DFT results

Within ωB97M-V//ωB97X-D3(BJ), the gas-phase dissociative electron attachment e⁻ + C5F10O → (CF3)2CFCO + CF3⁻ (parent molecule: perfluoro(3-methyl-2-butanone)) (remark: not checked against measurements) is found to have an E_th (thermochemical, 0 K) of 1.68 eV.

Within ωB97M-V//ωB97X-D3(BJ), the dissociative attachment process e + SiF2ClBr → Cl⁻ + SiF2Br in the gas phase (remark: not checked against measurements) is found to have an E_th (thermochemical, 0 K) of 1.34 eV.

the gas-phase ion-pair formation e⁻ + BBr3 → BBr2⁺ + Br⁻ + e⁻ was studied in CCSD(T)//ωB97X-D3(BJ) (remark: not checked against measurements), where its E_th (thermochemical, 0 K) equals 8.05 eV.

the gas-phase dissociative electron attachment e⁻ + GeHMe → GeH⁻ + CH3 was studied in r²SCAN-D4//ωB97X-D3(BJ) (remark: not checked against measurements), where its E_th (thermochemical, 0 K) equals 1.16 eV.

the dissociative (e,2e) reaction of gas-phase TaCl(NH2) leading to neutral Ta(NH2) and the Cl⁺ ion was studied in PBE0-D3(BJ)//ωB97X-D3(BJ) (remark: not checked against measurements; a ground state's spin is unsure), where its E_th (thermochemical, 0 K) equals 17.97 eV.

Within r²SCAN-D4//ωB97X-D3(BJ), the gas-phase ion-pair formation e⁻ + SiCl(OMe)3 → SiCl(OMe)2⁻ + OCH3⁺ (rearranged) + e⁻ (remark: not checked against measurements) is found to have an E_th (thermochemical, 0 K) of 10.50 eV.

Within B2GP-PLYP-D3(BJ)//ωB97X-D3(BJ), TiClBr⁺ formation from gas-phase TiClBr2 (e⁻ + TiClBr2 → TiClBr⁺ + Br + 2e⁻) (remark: not checked against measurements) is found to have an E_th (thermochemical, 0 K) of 11.85 eV.

Within PBE0-D3(BJ)//ωB97X-D3(BJ), the gas-phase electron-impact dissociative ionization e + TiF3(NH3) → TiF3⁺ + NH3 + 2e (remark: not checked against measurements) is found to have an E_th (thermochemical, 0 K) of 10.35 eV.

Within r²SCAN-D4//ωB97X-D3(BJ), the gas-phase dissociative electron attachment e⁻ + As(OEt)3 → As(OEt)2 + OEt⁻ (remark: not checked against measurements) is found to have an E_th (thermochemical, 0 K) of 1.59 eV.

the gas-phase dissociative ionization e⁻ + Ir(CO)(N2) → Ir(CO)⁺ + N2 + 2 e⁻ was studied in B2GP-PLYP-D3(BJ)//ωB97X-D3(BJ) (remark: not checked against measurements), where its E_th (thermochemical, 0 K) equals 9.93 eV.

Within PBE0-D3(BJ)//ωB97X-D3(BJ), the gas-phase dissociative electron attachment e⁻ + GaF3(C2H4) → GaF2(C2H4) + F⁻ (remark: not checked against measurements) is found to have an E_th (thermochemical, 0 K) of 1.76 eV.

the gas-phase ion-pair formation e⁻ + GeH2(NMe2) → GeH2⁻ + NMe2⁺ + e⁻ was studied in ωB97M-V//ωB97X-D3(BJ) (remark: not checked against measurements; a ground state's spin is unsure; the ion is taken intact, though it has a lower isomer), where its E_th (thermochemical, 0 K) equals 9.82 eV.

Within PBE0-D3(BJ)//ωB97X-D3(BJ), the gas-phase dissociative electron attachment e⁻ + SiF3(SMe) → SiF3⁻ + SMe (remark: not checked against measurements) is found to have an E_th (thermochemical, 0 K) of 1.59 eV.

Within B2GP-PLYP-D3(BJ)//ωB97X-D3(BJ), the gas-phase dissociative electron attachment e⁻ + MoCpCl(CO)3 → MoCp(CO)3⁻ + Cl (remark: not checked against measurements) is found to have an E_th (thermochemical, 0 K) of 0.42 eV.

Within ωB97M-V//ωB97X-D3(BJ), the dissociative (e,2e) reaction of gas-phase ZnF(NH2) leading to neutral Zn(NH2) and the F⁺ ion (remark: not checked against measurements) is found to have an E_th (thermochemical, 0 K) of 22.83 eV.

the gas-phase dissociative electron attachment e⁻ + ZrCp(NH2) → ZrCp + NH2⁻ was studied in r²SCAN-D4//ωB97X-D3(BJ) (remark: not checked against measurements; a ground state's spin is unsure), where its E_th (thermochemical, 0 K) equals 3.68 eV.

Within PBE0-D3(BJ)//ωB97X-D3(BJ), the I⁺ + Si + 2e⁻ channel in the electron ionization of gas-phase SiI (remark: not checked against measurements) is found to have an E_th (thermochemical, 0 K) of 13.50 eV.

Within CCSD(T)//ωB97X-D3(BJ), the gas-phase dissociative ionization e⁻ + mmp → CH3OCH2C(O)CH3⁺ + CH3 + 2 e⁻ (parent molecule: 1-methoxy-2-methyl-2-propoxyl radical) (remark: not checked against measurements) is found to have an E_th (thermochemical, 0 K) of 9.27 eV.

Within PBE0-D3(BJ)//ωB97X-D3(BJ), the gas-phase ion-pair formation e⁻ + InCl2(NHtBu) → InCl(NHtBu)⁺ + Cl⁻ + e⁻ (remark: not checked against measurements) is found to have an E_th (thermochemical, 0 K) of 7.20 eV.

Within B2GP-PLYP-D3(BJ)//ωB97X-D3(BJ), the gas-phase dissociative electron attachment e⁻ + SiMe(NH2) → Si(NH2) + CH3⁻ (remark: not checked against measurements) is found to have an E_th (thermochemical, 0 K) of 3.07 eV.

the production of CF3⁻ plus AlCl by dissociative attachment of a free electron to vapor-phase Al(CF3)Cl was studied in CCSD(T)//ωB97X-D3(BJ) (remark: not checked against measurements), where its E_th (thermochemical, 0 K) equals -0.51 eV.

the dissociative attachment process e + ZrClBr2 → Br⁻ + ZrClBr in the gas phase was studied in r²SCAN-D4//ωB97X-D3(BJ) (remark: not checked against measurements), where its E_th (thermochemical, 0 K) equals 1.31 eV.

Mg(NH2)⁺ formation from gas-phase MgCl(NH2) (e⁻ + MgCl(NH2) → Mg(NH2)⁺ + Cl + 2e⁻) was studied in PBE0-D3(BJ)//ωB97X-D3(BJ) (remark: not checked against measurements), where its E_th (thermochemical, 0 K) equals 11.92 eV.

Within B2GP-PLYP-D3(BJ)//ωB97X-D3(BJ), the gas-phase dissociative ionization e⁻ + MgEt2 → MgEt + C2H5⁺ + 2 e⁻ (remark: not checked against measurements) is found to have an E_th (thermochemical, 0 K) of 10.35 eV.